Calculated properties

(2×1) reconstruction of clean Si(001), band of the antisymmetric deformation of SnH3 bonded to Si (2 modes per cell) at the reacting site after the step SnH4(g) → SnH3* + H* (at the two atoms of one dimer (bare Si and bare Si)), simulation cell of 2.4 nm² | r2SCAN+rVV10 (remark: the product may have lower forms) | mean harmonic wavenumber weighted by IR intensity 707 cm-1 | harmonic wavenumber with deuterium substituted for hydrogen 502 cm-1